Simulation summary

- gas-phase dissociative ionization e⁻ + ZnMe(NEtMe) → Zn(NEtMe) + CH3⁺ + 2 e⁻: ωB97M-V//ωB97X-D3(BJ) (remark: not checked against measurements) 0 K thermochemical limit for the reaction 13.03 eV
- the gas-phase dissociative electron attachment e⁻ + VO(NH2)2 → V(NH2)2 + O⁻: PBE0-D3(BJ)//ωB97X-D3(BJ) (remark: not checked against measurements) 0 K thermochemical limit for the reaction 5.00 eV
- the gas-phase dissociative ionization e⁻ + WF6(NHMe2) → WF6⁺ + HNMe2 + 2 e⁻: ωB97M-V//ωB97X-D3(BJ) (remark: not checked against measurements) 0 K thermochemical limit for the reaction 14.47 eV
- Ga⁻ + NH$_2$ channel in DEA to Ga(NH$_2$) in the gas phase: CCSD(T)//ωB97X-D3(BJ) (remark: not checked against measurements; an atom's spin-orbit lowering may be too small) 0 K thermochemical limit for the reaction 3.44 eV
- gas-phase dissociative electron attachment e⁻ + SiEtCl → SiEt⁻ + Cl: r2SCAN-D4//ωB97X-D3(BJ) (remark: not checked against measurements) 0 K thermochemical limit for the reaction 3.44 eV
- electron attachment to an isolated Si(SiH$_3$)F molecule with dissociation into neutral SiF and the SiH$_3$⁻ anion: ωB97M-V//ωB97X-D3(BJ) (remark: not checked against measurements) 0 K thermochemical limit for the reaction 1.00 eV
- the gas-phase ion-pair formation e⁻ + AlCl3(C2H4) → AlCl2(C2H4)⁺ + Cl⁻ + e⁻: CCSD(T)//ωB97X-D3(BJ) (remark: not checked against measurements) 0 K thermochemical limit for the reaction 8.08 eV
- dissociative electron attachment to gas-phase TiF(NH$_2$) producing TiF⁻ and NH$_2$: r2SCAN-D4//ωB97X-D3(BJ) (remark: not checked against measurements) 0 K thermochemical limit for the reaction 3.22 eV
- gas-phase dissociative electron attachment e⁻ + WO2Me2 → WO2Me⁻ + CH3: CCSD(T)//ωB97X-D3(BJ) (remark: not checked against measurements; some of this molecule's thresholds have a large triples correction) 0 K thermochemical limit for the reaction 1.50 eV
- gas-phase ion-pair formation e⁻ + Al(NEtMe)2 → Al(NEtMe)⁺ + NEtMe⁻ + e⁻: B2GP-PLYP-D3(BJ)//ωB97X-D3(BJ) (remark: not checked against measurements) 0 K thermochemical limit for the reaction 9.15 eV
- gas-phase I⁺ formation via e⁻ + FeI → Fe + I⁺ + 2e⁻: CCSD(T)//ωB97X-D3(BJ) (remark: not checked against measurements; includes a large, rough spin-orbit shift; a ground state's spin is unsure) 0 K thermochemical limit for the reaction 12.35 eV
- gas-phase dissociative ionization e⁻ + SnEt2 → SnEt⁺ + C2H5 + 2 e⁻: B2GP-PLYP-D3(BJ)//ωB97X-D3(BJ) (remark: not checked against measurements) 0 K thermochemical limit for the reaction 8.78 eV
- gas-phase DEA reaction SnFCl + e⁻ → SnCl + F⁻: CCSD(T)//ωB97X-D3(BJ) (remark: not checked against measurements) 0 K thermochemical limit for the reaction 1.77 eV
- dissociative attachment process e + CH$_2$FBr → F + CH$_2$Br⁻ in the gas phase: ωB97M-V//ωB97X-D3(BJ) (remark: not checked against measurements) 0 K thermochemical limit for the reaction 3.80 eV
- Al(NH$_2$)⁺ + F + 2e⁻ channel in electron ionization of gaseous AlF(NH$_2$): ωB97M-V//ωB97X-D3(BJ) (remark: not checked against measurements) 0 K thermochemical limit for the reaction 13.22 eV
- gas-phase dissociative ionization e⁻ + SiH3Ph → SiH3⁺ + Ph + 2 e⁻: CCSD(T)//ωB97X-D3(BJ) (remark: not checked against measurements) 0 K thermochemical limit for the reaction 12.26 eV
- gas-phase AgCl⁺ production via e⁻ + AgCl(C$_2$H$_4$) → AgCl⁺ + C$_2$H$_4$ + 2e⁻: B2GP-PLYP-D3(BJ)//ωB97X-D3(BJ) (remark: not checked against measurements) 0 K thermochemical limit for the reaction 11.06 eV
- gas-phase dissociative electron attachment e⁻ + AlH(NEt2) → AlH + NEt2⁻: CCSD(T)//ωB97X-D3(BJ) (remark: not checked against measurements) 0 K thermochemical limit for the reaction 1.72 eV
- gas-phase electron-impact dissociative ionization OsOF$_3$ + e⁻ → O⁺ + OsF$_3$ + 2e⁻: B2GP-PLYP-D3(BJ)//ωB97X-D3(BJ) (remark: not checked against measurements) 0 K thermochemical limit for the reaction 19.23 eV
- dissociative ionization of gaseous BH$_2$(PH$_3$) by electron impact to give BH$_2$ + PH$_3$⁺ + 2 e⁻: CCSD(T)//ωB97X-D3(BJ) (remark: not checked against measurements) 0 K thermochemical limit for the reaction 11.27 eV
- gas-phase dissociative electron attachment e⁻ + SnMe3(NEt2) → SnMe2(NEt2) + CH3⁻: B2GP-PLYP-D3(BJ)//ωB97X-D3(BJ) (remark: not checked against measurements) 0 K thermochemical limit for the reaction 2.81 eV
- the gas-phase dissociative electron attachment e⁻ + Mo(NtBu)H2 → Mo(NtBu)H⁻ + H: CCSD(T)//ωB97X-D3(BJ) (remark: not checked against measurements; some of this molecule's thresholds have a large triples correction; a ground state's spin is unsure) 0 K thermochemical limit for the reaction 1.88 eV
- F atom elimination upon electron attachment to isolated CF$_3$CH$_2$I yielding CH$_2$ICF$_2$⁻ as fragments held weakly together, parent molecule: 1,1,1-trifluoro-2-iodoethane: r2SCAN-D4//ωB97X-D3(BJ) (remark: not checked against measurements) 0 K thermochemical limit for the reaction 1.72 eV
- the gas-phase ion-pair formation e⁻ + SF3 → SF2⁺ + F⁻ + e⁻: PBE0-D3(BJ)//ωB97X-D3(BJ) (remark: not checked against measurements) 0 K thermochemical limit for the reaction 9.26 eV